Simulation summary

splitting of CH3OH* into co-products CH3* and OH* on the (111) face of iridium / harmonic transition-state theory on rev-vdW-DF2 (remark: this method missed its lab check on barriers) / lg(k_fwd/s⁻¹) at 200 °C: -8.6 / lg(k_fwd/s⁻¹) at 300 °C: -4.7 / lg(k_fwd/s⁻¹) at 400 °C: -2.0 / log10 kb (s⁻¹ per site, unit coverages) at 300 °C: -5.9 / log₁₀ of the surface reaction probability per collision from the gas phase at 300 °C: -15.4
reaction Sc(CH3NC(CH3)NCH2)* → Sc* + CH3NC(CH3)NCH2* on Sc/Si-terminated ScSi(010) (axes c < a < b) / rev-vdW-DF2 (remark: this method missed its lab check; the program warned about an electronic state) / barrier height from the adsorbed reactant to the transition state: 1.63 eV
AlN, aluminum monovacancy paired with a hydrogen interstitial defect, charge 0, spin 1, about Cs symmetry, nucleus: Al with 4 N at 1.87 to 1.89 Å, 1.87 Å from the atom with the most spin, mean of 2 alike, the higher in isotropic coupling's size of 2 such / hybrid DFT (HSE06) (remark: the isotropic part lacks core polarization) / ²⁷Al principal hyperfine constant Aii (smallest in magnitude): -12.7 MHz / principal ²⁷Al hyperfine coupling of second-largest magnitude: -14.4 MHz / aluminum-27 A-tensor principal value with the largest magnitude: -14.6 MHz
bare W(110) versus β-Si3N4(0001) with 6.0 OH and 6.0 NH per nm², initial uptake of tetrakis(dimethylamido)hafnium after the inhibitor 3-hexyne (100 Pa; a full layer wherever it stays), precursor at 10 Pa / transition-state theory on r²SCAN+rVV10 (no better than guessing on published processes) (remark: this method missed its lab check on sticking probabilities; first steps on ideal surfaces, not a film's selectivity; the slab has a lower form; this approach missed its lab check on selectivity; uptake on W(110) is rough) / orders of magnitude in uptake-rate ratio, W(110) over hydroxylated Si3N4, at 150 °C: -22.1 / orders of magnitude in uptake-rate ratio, W(110) over hydroxylated Si3N4, at 250 °C: -19.9 / orders of magnitude in uptake-rate ratio, W(110) over hydroxylated Si3N4, at 350 °C: -18.3
Cu adatom (single) on Cu(100), top layer Cu_3Mo in composition / DFT-PBEsol (remark: the same calculation in r2SCAN+rVV10 missed its lab check on metal adatoms; the added element's arrangement is assumed) / adatom binding energy relative to the free atom (negative = bound): -3.631 eV
the aqueous cleavage of the Si-N bond of SiH3-NHSiH3 (a cluster model of hydrogen-rich nitride or polysilazane) by HF with H3O⁺, 3 further explicit waters, etchant at 1 mol/L, its parts already together, associative path / LC-ωPBE-D3(BJ)/SMD//B3LYP-D4 (remark: this method missed its lab check; the change with temperature is unreliable; ωB97M-V's Si-N barriers are far below those from measured etch rates) / log10(k_Eyring/s⁻¹) per bond at 80 °C with 1 mol/L pre-associated etchant: 7.4
antiparallel bilayer of SnSe2 on GaSe midway between AbbA BaC and AbbA CbA stacking, sites lettered from the bottom, anions in capitals, strained to a common lattice / optB86b-vdW (remark: not checked against measurements) / potential step ΔV (upper minus lower vacuum): -87.8 mV
gas-phase dissociation Si(iPr)Cl3 → SiCl3 + iPr / CCSD(T)//ωB97X-D3(BJ) (remark: not checked against measurements) / bond dissociation energy at 0 K: 3.80 eV
isolated system of one neutral lithium atom and one neutral krypton atom, lowest electronic state found, head-on collision, by centre-of-mass energy / scalar-relativistic MP2 (remark: not checked against measurements) / minimum internuclear distance at a collision energy of 1000 eV: 0.2914 Å / minimum internuclear distance at a collision energy of 3000 eV: 0.1702 Å
LaF3 surface with (0001) orientation, reaction La(DME)* + 3 F* → La vacancy + LaF3(DME)(g) (DME = 1,2-dimethoxyethane) at a top La atom (originally bonded to 9 F), 1.33 nm² cell / HSE06-D3(BJ)//r²SCAN+rVV10 (remark: not checked against measurements) / etch product desorption energy: 5.61 eV
Rh8Zn5B4 (Cmmm), r2SCAN structure, axes c < a < b / LAK / areal ballistic conductance for transport normal to the (001) plane: 0.543 ×10¹⁵ S/m² / areal ballistic conductance for transport normal to the (100) plane: 0.378 ×10¹⁵ S/m² / areal ballistic conductance for transport normal to the (010) plane: 0.270 ×10¹⁵ S/m² / areal ballistic conductance for transport normal to the (110) plane: 0.360 ×10¹⁵ S/m² / areal ballistic conductance for transport normal to the (101) plane: 0.523 ×10¹⁵ S/m² / areal ballistic conductance for transport normal to the (011) plane: 0.537 ×10¹⁵ S/m²
Sr single atom on pristine 1T-phase ZrS2 monolayer, free-standing / r²SCAN+rVV10 (remark: this method missed its lab check; may not be converged) / transition-state energy relative to the isolated atom, for passage through the sheet: 1.43 eV / energy change on moving one Sr atom from the bulk to the transition state for crossing the sheet: 3.41 eV
wurtzite AlN with Sc on 33.3% of the cation sites, stress-free, one quasi-random Al32Sc16N48 cell, uniform polarization reversal through the layered hexagonal structure / DFT (r2SCAN) (remark: the same calculation in r2SCAN+rVV10 missed its lab check; real films switch at far lower fields) / Ec (intrinsic, max. path slope, forward): 13.5 MV/cm / Ec,int from the path's maximum slope, backward direction: 13.5 MV/cm
bare tungsten(110), reaction HfCp(NMe2)3 → C11H22HfN3* + H* (by C-H scission; HfCp(NMe2)3 = (cyclopentadienyl)tris(dimethylamido)hafnium) at a full inhibitor layer of benzotriazole (bound by benzotriazole → C6H5N3*; 2.0 per nm²), 1.48 nm² cell, gas at 10 Pa / transition-state theory on rev-vdW-DF2//r²SCAN+rVV10 (remark: not checked against measurements; an unconfirmed saddle; with estimated vibrations) / log10[k(250 °C)/s⁻¹] for the adsorbed precursor state reacting: -0.6
NbAl3 (I4/mmm), oxygen diffusing interstitially, in the fastest direction, within the (001) plane, under 1 bar of O2, as if the solution stayed dilute and no compound formed / r²SCAN+rVV10 + harmonic transition-state theory on rescaled r²SCAN geometries and vibrations (remark: not checked against measurements; beyond the dilute limit, so only a formal value) / base-10 logarithm of the permeability in atoms per meter per second at 100 °C: 32.4 / base-10 logarithm of the permeability in atoms per meter per second at 400 °C: 25.8 / base-10 logarithm of the permeability in atoms per meter per second at 800 °C: 22.8
threefold-coordinated N with a dangling bond (bonded to three Ga) near Si3N4/Al0.25Ga0.75N interfaces on polar Al0.25Ga0.75N faces, 0.9 Å into the Al0.25Ga0.75N from interface 2, the N face, (000-1), of Al0.25Ga0.75N against Si3N4, total charge 0, reaction: N-H + H′2 → N-H′ + HH′ / HISS (remark: one path at one site in one model; an end point may not be fully relaxed; more than one step, with one saddle converged; not checked against measurements) / barrier for the forward reaction: 0.95 eV